Computed values

amorphous HfO2 with 6.7 OH per nm², bis(cyclopentadienyl)dimethylhafnium adsorbed on a full inhibitor layer of bis(dimethylamino)dimethylsilane (bound by SiMe2(NMe2)2 + H* → SiC4H12N* + C2H7N; 1.7 per nm²), less one molecule per cell,, 1.19 nm² cell; HSE06-D3(BJ)//r2SCAN+rVV10 (remark: not checked against measurements; one patch of a glass that a learned potential made); molecular adsorption energy (negative if bound): -1.44 eV
wurtzite GaN, manganese interstitial; HSE06 (remark: a lower state may be missing; a further charge may be stable; this method missed its lab check); highest stable charge: 2 e; lowest stable charge: 0.00 e
an isolated pair of neutral Y and Os atoms, lowest electronic state found, relative to the separate atoms; scalar-relativistic MP2 (remark: not checked against measurements; lacks spin-orbit coupling, which matters here; far from CCSD(T), as second order isn't enough); interaction energy (1.5 Å apart): 12.92 eV; interaction energy (1.6 Å apart): 4.732 eV; interaction energy (1.8 Å apart): -2.859 eV
reaction Ti(N(CH3)2)N* → Ti(N(CH3)2)* + N* on N/Ti-terminated TiN(100); harmonic transition-state theory on rev-vdW-DF2 (remark: this method missed its lab check on barriers); log10 of the forward rate constant in s⁻¹ (200 °C): -20.3; log10 of the forward rate constant in s⁻¹ (300 °C): -14.4; log10 of the forward rate constant in s⁻¹ (400 °C): -10.2; log10 of the backward rate constant in s⁻¹ (300 °C, per site at unit coverages): 11.8
a-InGaZnO (In:Ga:Zn = 5:1:6), O atom (bonded to 3 In at 2.14 to 2.21 Å), no defects, quench #2; r2SCAN (remark: such values missed their lab check; a learned potential made the glass); quadrupole coupling C_Q of ¹⁷O: -1.18 MHz; field-gradient asymmetry η: 0.70
amorphous Si3N4 slab terminated by NH2 (4.3 nm⁻²) and NH (4.3 nm⁻²), Mo atom (in C6MoO6; bonded to 6 C) of reacted Mo(CO)6 (turned into C6H2MoNO6 (with NH2 from the slab, on Si)), adsorption density 0.86 nm⁻²; r2SCAN ΔSCF on r2SCAN+rVV10 geometries (remark: its lab check passed, but had no case like this; one small patch, and a learned potential made the glass; the surface is metastable, as it has a lower form; its calibration, in a metal, may not carry over; other products may be lower; less sure for a transition metal in a compound); core-level Mo 3d5/2 binding energy (from the vacuum level of the adsorbate-free surface, calibrated to one measured line): 232.08 eV
Si-N bond breaking by H2O (HF-assisted, aqueous, Si3N4 cluster model Si(OH)3-NH2), explicit solvation by 3 further H2O, 1 mol dm⁻³ etchant, by an associative mechanism; ωB97M-V/SMD//B3LYP-D4 (remark: this method missed its lab check; another path, with a much lower barrier, may be taken instead; ωB97M-V's Si-N barriers are far below those from measured etch rates); gas-phase electronic part of the Gibbs energy barrier at 25 °C: -46.2 kJ/mol; continuum solvation part of the Gibbs energy barrier at 25 °C: -17.8 kJ/mol; zero-point part of the Gibbs energy barrier at 25 °C: 21.6 kJ/mol; thermal enthalpy part of the Gibbs energy barrier at 25 °C: -4.1 kJ/mol; entropic (-TΔS) part of the Gibbs energy barrier at 25 °C: 59.9 kJ/mol
gaseous (benzene)(1,3-cyclohexadiene)ruthenium (Ru(C6H6)(chd)), Ru atom (bonded to 10 C), isolated molecular species; r2SCAN+rVV10; shortest bond length Ru-C: 2.13 Å; longest bond length Ru-C: 2.24 Å
Si(111), with one F on each top Si atom, etch step (*Si)SiF3 → *SiF + SiF2(g) (SiF2 leaving; once the site has reacted with 2 F2), 1.15 nm² cell; RPBE//r2SCAN+rVV10 (remark: r2SCAN+rVV10 missed its lab check on desorption; an adsorbed atom starts beneath the surface); reaction energy (to the separated products): 0.94 eV; desorption energy of the gaseous product: -0.22 eV
gas-phase dissociative ionization e⁻ + BH3(SMe2) → BH3⁺ + Me2S + 2 e⁻; CCSD(T)//ωB97X-D3(BJ) (remark: not checked against measurements); thermochemical threshold energy at 0 K: 13.02 eV
single Nb atom on a pristine 2D GaS sheet, one monolayer thick and freestanding; HSE06+rVV10 on r2SCAN+rVV10 geometries (remark: not checked against measurements; the top is a crossing of two electronic states; a trap on the path costs more to leave; the highest hop lies on one face, not in the crossing); barrier to pass through the sheet from where it lands: 0.05 eV
the reaction SiH2Cl* → SiH2* + Cl* on Si-terminated C49-TiSi2(021) (axes a < c < b); harmonic transition-state theory on optB88-vdW//rev-vdW-DF2 (remark: the same calculation in rev-vdW-DF2 missed its lab check on barriers); log10 of the forward rate constant in s⁻¹ (200 °C): 5.7; log10 of the forward rate constant in s⁻¹ (300 °C): 6.9; log10 of the forward rate constant in s⁻¹ (400 °C): 7.7; log10 of the backward rate constant in s⁻¹ (300 °C, per site at unit coverages): 5.0